Computed values

Calculations on a Ga atom (neighbours O at 1.85, 1.88 and 1.89 Å; nearest metal Ga at 2.87 Å; 1.87 Å from the defect) with the most spin in its sphere at an O vacancy holding one H (charge 0; as H on metal; the missing O was bonded to 3 Ga; nearest metals Ga at 1.9 Å, Ga at 1.9 Å, Ga at 2.0 Å, Ga at 3.3 Å and Ga at 3.3 Å) in In-Ga-Zn oxide (amorphous, 1:3:2 metal atomic ratio) with LAK on r2SCAN geometries (remark: a learned potential made the glass; it may ionize in a larger cell; this form is never the stable one in HSE06) yield a net s spin on the atom (in its PAW sphere) of 0.190 electrons, a net p spin on the atom (in its PAW sphere) of 0.131 electrons and a net d spin on the atom (in its PAW sphere) of -0.003 electrons. With HSE06-D3//r2SCAN+rVV10, we obtain for atomic Cl adsorbed on Si0.5Ge0.5(100)-(2×1), with one Cl on each dimer atom (coverage 0.82 per nm²) (remark: not checked against measurements; distant slab atoms move, so it may depend on the cell's size; one random arrangement of the alloy; a bond of the surface opens) an adsorption energy (negative if bound) of -1.87 eV and an adsorption energy (against half a free Cl2 molecule) of -0.56 eV. Calculations on dmbd adsorbed on Al-terminated RuAl(100) (dmbd: 2,3-dimethylbutadiene) with r2SCAN+rVV10//rev-vdW-DF2 (remark: the same calculation in rev-vdW-DF2 missed its lab check) yield an adsorption energy (negative if bound) of -1.93 eV and a formation energy (against CH4(g) and H2(g)) of 4.58 eV. With DFT-HSE06, we obtain for substitutional Ni (Ni_Si) in silicon (charge -2, spin 1, about C3v symmetry, nucleus: Si with 4 Si at 2.35 to 2.36 Å, 6.02 Å from the atom with the most spin, mean of 3 alike) a net spin on the atom (in its Voronoi cell) of 0.007 electrons, a net s spin on the atom (in its PAW sphere) of 0.001 electrons and a net p spin on the atom (in its PAW sphere) of 0.003 electrons. With r2SCAN + spin-orbit coupling + Boltzmann transport with a constant mean free path, we obtain for lithium strontium germanide (LiSr2Ge3) (Fddd) (r2SCAN structure, axes a < b < c) (remark: the same calculation in r2SCAN missed its lab check; its Fermi surface is small, so slight doping could change this greatly; so anisotropic that a polycrystal's value can lie far from the mean) an ordinary weak-field Hall coefficient at 295 K (negative if electron-like) (field along a) of 128 ×10⁻¹⁰ m³/C, an ordinary weak-field Hall coefficient at 295 K (negative if electron-like) (field along b) of 71.4 ×10⁻¹⁰ m³/C, an ordinary weak-field Hall coefficient at 295 K (negative if electron-like) (field along c) of -136 ×10⁻¹⁰ m³/C and an ordinary weak-field Hall coefficient at 295 K (negative if electron-like) (averaged over directions) of 21.3 ×10⁻¹⁰ m³/C. Calculations on AlN (wurtzite), Ca content 16.7% and Ti content 16.7% of cation sites (stress-free, one quasi-random Al32Ca8Ti8N48 cell) with r2SCAN+rVV10 yield a static permittivity perpendicular to c (at fixed strain) of 10.16 and a static permittivity along c (at fixed strain) of 12.68. With r2SCAN-D4//ωB97X-D3(BJ), we obtain for the gas-phase dissociation SnF4(NCMe) → SnF3(NCMe) + F (NCMe: acetonitrile) (remark: not checked against measurements) a bond dissociation energy at 0 K of 4.71 eV. Calculations on the initial uptake of bis(cyclopentadienyl)ruthenium with no inhibitor on pristine Ru(0001) against hydroxylated m-ZrO2(-111) carrying 4.5 μ-OH per nm² (precursor at 10 Pa) with transition-state theory on r2SCAN+rVV10 (no better than guessing on published processes) (remark: this method missed its lab check on sticking probabilities; first steps on ideal surfaces, not a film's selectivity; this approach missed its lab check on selectivity; uptake on Ru(0001) may be too high; uptake on ZrO2 may be too high) yield a log10 of the uptake rate on Ru(0001) over that on ZrO2 (150 °C) of 18.5, a log10 of the uptake rate on Ru(0001) over that on ZrO2 (250 °C) of 15.8 and a log10 of the uptake rate on Ru(0001) over that on ZrO2 (350 °C) of 14.0. Calculations on an O vacancy holding two H in amorphous In-Ga-Zn oxide (In:Ga:Zn = 2:3:1) (mean over sites) with HSE06 + transition-state theory with r2SCAN prefactors (remark: a learned potential made the glass; not checked against measurements) yield a log10 of the lowest-barrier hop's rate per second (charge 0, from two H on metals to one H on metal and a hydroxyl, at 100 °C) of -4.8, a log10 of the lowest-barrier hop's rate per second (charge 0, from two H on metals to one H on metal and a hydroxyl, at 250 °C) of 0.3 and a log10 of the lowest-barrier hop's rate per second (charge 0, from two H on metals to one H on metal and a hydroxyl, at 400 °C) of 3.2. With HISS, we obtain for an O vacancy (V_O) in monoclinic hafnium oxide (on the O site with 3 Hf neighbours at a mean 2.08 Å, net spin 0 μB at charge +2 and 1 μB at charge +1) (remark: such barriers missed their lab check, and real ones can be far lower) a classical capture barrier from the configuration-coordinate curves (electron capture at charge +2) of 0.21 eV and a Marcus capture barrier (electron capture at charge +2) of 0.18 eV. With transition-state theory on rev-vdW-DF2//r2SCAN+rVV10, we obtain for the reaction CoCp2 → CoC5H5* + C5H5* (CoCp2 = bis(cyclopentadienyl)cobalt) on bare Cu(111) (0.88 nm² cell, gas at 10 Pa) (remark: this method missed its lab check on sticking probabilities; a higher saddle may lie on the way; with estimated vibrations) a log10 of the net rate per site in s⁻¹, ignoring competing reactions (150 °C) of -8.6, a log10 of the net rate per site in s⁻¹, ignoring competing reactions (250 °C) of -7.2, a log10 of the net rate per site in s⁻¹, ignoring competing reactions (350 °C) of -6.5 and a log10 of the net rate per site in s⁻¹, ignoring competing reactions (450 °C) of -7.4. Calculations on an H atom (neighbours Zn at 1.65 Å (which has 3 O), Ga at 1.80 Å (4 O); nearest O at 2.48 and 2.53 Å) at an O vacancy holding one H (charge +1; as H on metal; the missing O was bonded to 1 In and 2 Zn; nearest metals Zn at 1.8 Å, In at 2.2 Å, Zn at 2.3 Å, In at 2.8 Å and Ga at 3.1 Å) in amorphous InGaZnO4 (cooled at 270 K/ps) with HSE06 on r2SCAN geometries (remark: such values missed their lab check, which had only other elements; a learned potential made the glass; includes a lasting rearrangement of the glass) yield a quadrupole coupling C_Q of ²H of 0.072 MHz and a field-gradient asymmetry η of 0.17. With optB88-vdW//rev-vdW-DF2, we obtain for the elementary step CH3CHO* + O* → CH3CO* + OH* on W(110) (remark: not checked against measurements) a reaction energy (each species adsorbed separately) of 0.61 eV. Calculations on IrH⁻ formation by electron attachment to gas-phase IrHF with loss of a neutral fluorine atom with PBE0-D3(BJ)//ωB97X-D3(BJ) (remark: not checked against measurements; a ground state's spin is unsure) yield a thermochemical threshold energy at 0 K of 2.65 eV. With optB88-vdW//r2SCAN+rVV10, we obtain for the reaction O-[C6H15Si]* + HfCl4 → O-HfCl3* + [C6H15Si]Cl at a full inhibitor layer of butyl(dimethylamino)dimethylsilane (bound by SiMe2(nBu)(NMe2) + H* → SiC6H15* + C2H7N; 2.1 per nm²) on amorphous SiO2 with 4.1 OH per nm² (1.45 nm² cell) (remark: not checked against measurements; one patch of a glass that a learned potential made; the slab has a lower form) a transition-state energy (relative to the separated reactants) of 1.19 eV, an activation barrier (from the adsorbed state) of 2.08 eV, a reaction energy (from the separated reactants to the adsorbed products) of 0.42 eV and a reaction energy (from the separated reactants to the separated products) of 0.99 eV. Calculations on a Ta atom occupying an Al lattice site (Ta_Al) in ordered Sc0.125Al0.875N (Cm) (an ordered alloy, on the 2a site with 4 N neighbours at a mean 1.91 Å) with G₀W₀@r2SCAN + r2SCAN relaxation energies (remark: spin-orbit coupling matters here, and is left out; less sure for a partly filled d or f shell; the host's gap may be too narrow; not converged with the cell's size; not checked against measurements) yield a transition level above valence band (+2/+1) of 3.53 eV. Calculations on Sn-doped t-ZrO2 (P42/nmc, 37.5% Sn on cation sites) (stress-free, one quasi-random Zr20Sn12O64 cell) with DFT (LDA) (remark: the same calculation in r2SCAN+rVV10 missed its lab check; the monoclinic phase is strongly distorted) yield an energy relative to the monoclinic phase of 26.4 meV per formula unit. With DFT-PBEsol, we obtain for the Σ9(11 11 -1)/(-1-11)[1-10] asymmetric tilt grain boundary of fcc iridium (remark: the same calculation in r2SCAN missed its lab check) a grain boundary energy of 1.633 J/m². With optB88-vdW//rev-vdW-DF2, we obtain for the reaction cod* → cyclo[CH2CH2CHCHCH2CHCHCH]* + H* on Rh(211) (cod: 1,5-cyclooctadiene) (remark: the same calculation in rev-vdW-DF2 missed its lab check) an activation barrier from the adsorbed reactant of 0.43 eV and an energy of the transition state relative to the gas-phase reactant of -2.26 eV. With optB88-vdW//rev-vdW-DF2, we obtain for the elementary step *AlBr → *Al + *Br on Mo(321) (remark: the same calculation in rev-vdW-DF2 missed its lab check) an activation barrier from the adsorbed reactant of 0.06 eV and an energy of the transition state relative to the gas-phase reactant of -3.60 eV. With r2SCAN+rVV10, we obtain for Pca21-phase Hf0.5Zr0.5O2 doped with 6.25% Gd and 3.12% Ce (cation-site basis) and containing 1.56% compensating O vacancies (O-site basis) (stress-free, one quasi-random Zr15Hf14Gd2CeO63 cell, uniform polarization reversal with oxygen crossing the cation planes, through Pbcm) a mean travel of the anions relative to the cations of 0.721 Å and an effective charge of an anion over its travel of -2.04 e. Calculations on an O atom (of a hydroxyl; neighbours Ga at 1.91 Å (which has 4 O), Ga at 1.95 Å (5 O); H at 1.016 Å; 1.02 Å from the defect) at interstitial H (charge +1; as a hydroxyl; nearest metals Ga at 2.3 Å, Ga at 2.5 Å, In at 2.7 Å, In at 3.1 Å and In at 3.3 Å) in amorphous In-Ga oxide (In:Ga = 2:1) with LAK on r2SCAN geometries (remark: such values missed their lab check; a learned potential made the glass; includes a lasting rearrangement of the glass) yield a quadrupole coupling C_Q of ¹⁷O of 4.98 MHz and a field-gradient asymmetry η of 0.52. Calculations on aqueous F⁻ (singlet) with B3LYP-D4/C-PCM with 12 explicit outer waters yield a mean number of hydrogen bonds donated to the outer waters of 0.0 and a mean number of hydrogen bonds accepted from the outer waters of 4.3. Calculations on the band of the N-C stretch of CH3 bonded to N (the 3rd highest in wavenumber of 3 such; 2 modes per cell) at the reacting site after the step N-H* + Hf(NEtMe)4 → N-Hf(NEtMe)3* + HNEtMe on (NH2 + H)/AlN(10-10) at full coverage (one NH2 atop each surface Al, one H atop each surface N) (0.9 nm² cell) with r2SCAN+rVV10 (remark: noisy force constants; the product may have lower forms) yield a Cartesian force constant between the bond's two atoms (along the bond) of 18.7 eV/Å² and a share of the named motion in the band of 32 %. Calculations on L12 Au3Li (r2SCAN structure) with DFT-HSE06 yield a mean Fermi velocity of 11.9 ×10⁵ m/s. With ωB97M-V/SMD//B3LYP-D4, we obtain for the fourth transition state in the aqueous cleavage of the Si-O bond of SiF3-OSiH3 (a cluster model of SiO2) by water (helped by H2PO4⁻) (3 further explicit waters, etchant at 1 mol/L, associative path; at this point: Si-O breaks) a Si-O Wiberg bond order (bond to the leaving group) of 0.14, an intrinsic atomic orbital charge on the central Si of 2.08 e and an intrinsic atomic orbital charge on the leaving O of -0.90 e. With r2SCAN ΔSCF on r2SCAN+rVV10 geometries, we obtain for a surface Ru atom (bonded to H and 9 Ru; level with the adsorbate-free surface's top heavy atom; one of 2 alike) beside reacted SiHMe3 (split into C3H9Si (on Ru) and H (on Ru)) on pristine Ru(0001) (coverage 0.99 per nm²) (remark: its lab check passed, but had no case like this; other products may be lower) a core-level Ru 3d5/2 binding energy (from the Fermi level, calibrated to one measured line) of 279.69 eV, a core-level Ru 3d5/2 binding-energy shift (relative to the substrate's own line) of -0.30 eV, an initial-state part of the Ru 3d5/2 shift (relative to the substrate's own line) of -0.23 eV and a final-state (screening) part of the Ru 3d5/2 shift (relative to the substrate's own line) of -0.07 eV. Calculations on the reaction SiHF* → SiH* + F* on Ni-terminated δ-Ni2Si(100) (axes b < a < c) with RPBE//rev-vdW-DF2 (remark: not checked against measurements) yield a reaction energy (each species adsorbed separately) of 0.59 eV. With harmonic transition-state theory on rev-vdW-DF2, we obtain for the reaction Ti(C6H6)* → Ti(cyclo[CCHCHCHCHCH])* + H* on Al-terminated γ-TiAl(110) (remark: this method missed its lab check on barriers) a log10 of the forward rate constant in s⁻¹ (200 °C) of -5.1, a log10 of the forward rate constant in s⁻¹ (300 °C) of -2.0, a log10 of the forward rate constant in s⁻¹ (400 °C) of 0.2 and a log10 of the backward rate constant in s⁻¹ (300 °C, per site at unit coverages) of 1.0. With harmonic transition-state theory on r2SCAN+rVV10//rev-vdW-DF2, we obtain for the reaction AlH(CH2CHCH2)* → Al(CH2CHCH2)* + H* on Al/Co-terminated CoAl(110) (remark: the same calculation in rev-vdW-DF2 missed its lab check on barriers; the slab's lower magnetic state isn't used) a log10 of the forward rate constant in s⁻¹ (200 °C) of 12.8, a log10 of the forward rate constant in s⁻¹ (300 °C) of 12.9, a log10 of the forward rate constant in s⁻¹ (400 °C) of 12.9 and a log10 of the backward rate constant in s⁻¹ (300 °C, per site at unit coverages) of 8.4. Calculations on the reaction Sn(acac)* + F* + Sn(acac)2(g) → Sn(acac)2* + SnF(acac)(g) at a top Sn atom (originally bonded to 6 F) on SnF4(001) (1.65 nm² cell) with RPBE//r2SCAN+rVV10 (remark: not checked against measurements) yield a reaction energy of the ligand's uptake of -0.35 eV. Calculations on interstitial As in MgO (Fm-3m) (in the lowest form on its migration path) with DFT-r2SCAN (remark: not checked against measurements) yield a lowest principal value of the elastic dipole (positive if it expands the crystal) (charge +3, Fermi level at the valence band top) of 31.9 eV, a middle principal value of the elastic dipole (positive if it expands the crystal) (charge +3, Fermi level at the valence band top) of 31.9 eV and a highest principal value of the elastic dipole (positive if it expands the crystal) (charge +3, Fermi level at the valence band top) of 41.8 eV.